DFT results

PBEsol predicts that Co substituting for Ge in Y2GeO5 in C2/c (1 in 4) has a substitution energy E_sub of 3.79 eV. r²SCAN gives the (0001) surface of corundum-type gallium oxide (9.0 Å thick) an electron affinity of 3.53 eV. In the lab, Ga2O3 (C2/m) shows an electron affinity of 4 eV (approximate). rVV10 predicts that a thin film exposing the (10-10) face of Zn3AuPt2Y3 (thickness ≈ 13 Å, La substituted for the outermost Y) has an average DOS within approximately ±0.2 eV of the Fermi level of 0.734 states/eV per atom. r²SCAN+D3(BJ)+SOC predicts that a sheet of Ta2Te3 in P21/m (2 layers) has a work function φ of 4.39 eV. LDA gives a neutral vacancy on the tin sublattice (site 1 of 5) in Sn5S6Se4 in P3m1 (45 atoms per supercell) a theoretical energy gap between occupied and unoccupied states of 0.026 eV. r²SCAN gives a substitutional antimony impurity in trigonal selenium in P3121 (substituted fraction x = 1/27) (remark: doubtful: it includes the strain energy of another functional's geometry) a substitution energy E_sub of 0.25 eV. r²SCAN+D4 gives the (10-10) surface of wurtzite BP in P63mc (16.5 Å film) a theoretical bandgap of 0.63 eV. As measured, bulk BP (adamantine, F-43m) has a band gap of 2.0 eV (300 K). HISS gives HgCd3Te4 in P3m1 a theoretical bandgap of 1.25 eV. Experiment gives Cd0.75Hg0.25Te (alloy, F-43m) an optical gap of 1.15 eV (film, electrodeposited as x = 0.72, annealed at 300 C with Hg loss, optical absorption). SCAN gives the (10-10) surface of SrBa2S3 in P-3m1 (3.8 Å thick) an ionization potential (IP) of 3.60 eV. HSE06+D3 predicts that a 2D form of copper(III) fluoride in C2/m (1L) has a highest spin moment of any atom of 1.190 Bohr magnetons. DD-PBE0 gives TlRbC2O6 in R-3 a theoretical largest energy gap near the Fermi level of 5.054 eV and a theoretical energy gap between occupied and unoccupied states of 5.054 eV. HSEsol gives SnLa4SbSe2 in P2/m (remark: doubtful) an average DOS within approximately ±0.4 eV of the Fermi level of 0.259 states/eV per atom. vdW-DF3-opt2 gives Sn substituting for V in CV2 in P-3m1 (5.56% Sn) (remark: doubtful: the average over energy may be far from the value at the Fermi level itself, and can even change the other way) an average DOS within approximately ±0.4 eV of the Fermi level of 0.592 states/eV per atom. r²SCAN gives the (010) surface of CuPtLa2Mg4 in Amm2 (10.8 Å thick) a work function φ of 3.22 eV. HSE12s predicts that the (110) surface of Ag5ZrMg4 in P4/mmm (8.9 Å thick) has a theoretical bandgap of 0.00 eV. PBEsol predicts that the (001) surface of NbHf4N5 in I4/m (6.7 Å thick) has a work function φ of 2.39 eV.